B3LYP-D4/C-PCM run on first transition state in the aqueous cleavage of the Si-O bond of Si(OSiH3)(OH)2-OH (a cluster model of SiO2) by OH⁻, 3 further explicit waters, etchant at 1 mol/L, associative path; at this point: Si-O forms finished: Si–O_LG distance (LG: leaving group) = 1.657 Å, magnitude of the imaginary vibrational frequency = 178 cm-1, interatomic distance r(Si-O) for the developing bond = 2.398 Å, ∠(forming bond, bond to LG) = 80 °
B3LYP-D4/C-PCM run on second transition state in the aqueous cleavage of the Si-O bond of Si(C2H5)(CH3)2-OSiH3 (a cluster model of a silylated oxide or low-k film) by F⁻, 3 further explicit waters, etchant at 1 mol/L, associative path; at this point: Si-O breaks finished: Si–O_LG distance (LG: leaving group) = 2.208 Å, magnitude of the imaginary vibrational frequency = 72 cm-1